Simulation summary

1. MnAg2SbS4 in I-42m: MACE-MPA-0 (machine-learned potential) (remark: doubtful: the cell is unstable against strain in DFT) C11 59.09 GPa, C12 50.22 GPa, C13 44.41 GPa, C33 46.82 GPa, C44 7.35 GPa
2. silver manganese lead telluride Ag2MnPbTe4 in I-42m: HSE06 atomic volume 34.1 A^3/atom